{"compound": "monoclinic InGaZnO₄", "space_group": "P2/m, #10", "system": "zinc-on-gallium antisite adjacent to a tungsten dopant on an indium site, Ga and Zn ordered in rows, charge +1, spin 1/2, on the In site with 6 O at a mean 2.19 Å, about C1 symmetry, nucleus: W with 6 O at 1.87 to 2.07 Å, part of the defect and with the most spin", "method": "DD-PBE0 on HSE06 geometries", "remark": "transition-metal guests' couplings missed their lab check; much of the isotropic part may be the PAW potential's error; the PAW potential made test molecules' isotropic parts too large; the orbital term is left out, and may be large; the isotropic part lacks core polarization", "¹⁸³W isotropic hyperfine coupling constant [MHz]": -151}